With rSCAN, we obtain for TaNb₂W₃C₃ [P3m1] a density of states within about 0.2 eV of the Fermi level of 0.338 states/eV per atom.

With vdW-DF2, we obtain for La₃Au₃SbP₂H₃ [R3] (remark: without LO-TO splitting) a top optical phonon of 1126 cm-1.

With HSE06, we obtain for LaInS₂ [Pmma] a theoretical band gap of 0.00 eV.

Calculations on TaZnGaGe [I4̄m2] with PBEsol yield an elastic constant C13 of 71.22 GPa, an elastic constant C33 of 241.3 GPa, an elastic constant C44 of 68.63 GPa, a Drude plasma energy (mean over directions) of 4.151 eV, a Drude plasma energy (in the basal plane) of 4.554 eV and a resistivity times mean free path, ρλ (mean over directions) of 16.28 10⁻¹⁶ Ω m².

Calculations on Cd6Te5Se [P31m] with MS2 (remark: doubtful: it includes the strain energy of another functional's geometry) yield an energy of formation of -0.42 eV/atom.

Calculations on ScHf₂N [Cmmm] with r2SCAN yield a phonon-limited resistivity at 300 K of 28.5 μΩ cm.

Calculations on K2CaCdSb2 [P-4m2] with LDA yield a theoretical band gap of 0.57 eV.

Calculations on Ag₂SiS₃ [Cmc2₁] with AM05 yield a mean electron mass of 0.21 m_e.

With PBEsol, we obtain for Ti₈PbGe₃ [Imm2] (at 2.5 GPa) (remark: without LO-TO splitting) a top optical phonon of 322 cm-1.

With HSE06+D3(BJ), we obtain for CoAsO₄ [C2/m] (at 4 GPa) a theoretical smallest direct gap of 4.627 eV.

Experiment gives Zn2SiO4 (willemite, R-3) a band gap of 5.4 eV. Calculations on Zn2SiO4 [Cmmm] with optB88-vdW yield a theoretical smallest direct gap of 2.089 eV.

With PBEsol, we obtain for LiVF₆ [Fm3̄m] a mean electronic relative permittivity of 2.382, a long-wavelength refractive index (mean over directions) of 1.543 and a birefringence (extraordinary less ordinary index) of 0.000.

With r2SCAN+D4, we obtain for CuAg₂C₃N₃SeS₂ [Cm] a hole mass (harmonic mean over directions) of 0.724 m_e.

Calculations on BAl₄PSb₄ [R3m] with MACE-MPA-0 (machine-learned potential) yield a shear modulus (Hill average) of 26.05 GPa, a Young's modulus (Hill average) of 68.65 GPa, an elastic constant C11 of 98.27 GPa, an elastic constant C12 of 43.12 GPa, an elastic constant C13 of 42.05 GPa and an elastic constant C33 of 115.2 GPa.

With HSE06, we obtain for NiCoS₂ [P4̄m2] (+0.5% uniaxial strain along [100]) (remark: doubtful: the cells may be in different spin or electronic states, so their differences needn't come from the stated change) a theoretical band gap of 0.00 eV.

With PBEsol, we obtain for SnGe₂SiO₈ [C2/m] a bulk modulus of 229 GPa.

Calculations on AgKH₂ [R3m] with LDA yield an energy of formation of 0.18 eV/atom.

With HISS, we obtain for Ti₄IrPt [P4/mmm] a density of states within about 0.2 eV of the Fermi level of 0.386 states/eV per atom.

Calculations on Tl₂PdF₃Br [Amm2] with r2SCAN+SOC (remark: doubtful) yield a hole mass (harmonic mean over directions) of 1.837 m_e.

With r2SCAN, we obtain for PtSbSe [Pmn21] a phonon-limited resistivity at 300 K of 35.6 μΩ cm.

With rev-vdW-DF2, we obtain for chalcopyrite ZnSiSb₂ a bulk modulus of 49 GPa.

Calculations on Ni2CuIn [P4/mmm] with LDA+SOC yield a density of states within about 0.2 eV of the Fermi level of 0.336 states/eV per atom.

Calculations on Cd₃PbSn₂Se₄Te₂ [C2] with HSE12s (remark: doubtful) yield a hole mass (harmonic mean over directions) of 0.188 m_e.

With r2SCAN, we obtain for VNi₂ [Cmcm] a lowest optical phonon at the zone centre (negative if imaginary) of 145.9 cm⁻¹.